Within DFT-PBEsol, orthorhombic WSn3O8 [No. 47] (+1% (100) biaxial strain) is found to have a lattice parameter along the a axis of 3.149 Å, a unit-cell edge length b of 6.823 Å, a c-axis lattice parameter of 6.924 Å, a calculated density of 7.457 g/cm^3, an avg. NN distance rNN of 2.038 Å and a minimum distance from W to its nearest neighbors of 1.940 Å.
Within DFT-PBE, orthorhombic Fe4PtNi3 [No. 65] is found to have a lattice parameter along the a axis of 5.133 Å, a unit-cell edge length b of 7.308 Å, a c-axis lattice parameter of 5.140 Å, a calculated density of 10.24 g/cm^3, an avg. NN distance rNN of 2.522 Å and a minimum distance from Pt to its nearest neighbors of 2.566 Å.
Within DFT-PBEsol, orthorhombic GeSiO4 [No. 65] (+3% (001) biaxial strain) is found to have a lattice parameter along the a axis of 6.244 Å, a unit-cell edge length b of 6.313 Å, a c-axis lattice parameter of 2.742 Å, a calculated density of 5.061 g/cm^3, an avg. NN distance rNN of 1.823 Å and a minimum distance from Ge to its nearest neighbors of 1.856 Å.
SnZr2WS8 [P3m1] was studied in rev-vdW-DF2, where its lattice parameter along the a axis equals 3.563 Å, its c-axis lattice parameter equals 23.19 Å, its calculated density equals 4.830 g/cm^3 and its avg. NN distance rNN equals 2.535 Å.